DFT results

With HSE06-D3(BJ)//r2SCAN+rVV10, we obtain for the reaction F* + HfCl4 → Cl* + HfFCl3 at a full inhibitor layer of aniline (bound by aniline → aniline*; 3.3 per nm²), less one molecule per cell, on amorphous HfO₂ surface with 6.7 F atoms per nm² (1.19 nm² cell) (remark: not checked against measurements; one patch of a glass that a learned potential made; the slab has a lower form) an E_TS relative to the separated reactants of -1.63 eV, a ΔE‡ (from the adsorbed state) of 0.02 eV, a transition-state energy difference between the inhibited and uninhibited surfaces (inhibited − uninhibited, each at its best site) of -0.33 eV, a final-state energy with products adsorbed, relative to reactants at infinite separation of -2.56 eV and a ΔE, separated reactants → separated products of -0.17 eV.

With optB88-vdW//r2SCAN+rVV10, we obtain for the reaction HfCp(NMe2)3 → C11H22HfN3* + H* (by C-H scission; HfCp(NMe2)3 = (cyclopentadienyl)tris(dimethylamido)hafnium) at a full inhibitor layer of butanethiol (bound by BuSH → C4H9S* + ½ H2; 6.1 per nm²) on bare W(110) surface (1.48 nm² cell) (remark: not checked against measurements; from a constrained structure, not a true saddle) an E_TS relative to the separated reactants of 8.10 eV, a ΔE‡ (from the adsorbed state) of 8.83 eV and a transition-state energy difference between the inhibited and uninhibited surfaces (inhibited − uninhibited, each at its best site) of 10.62 eV.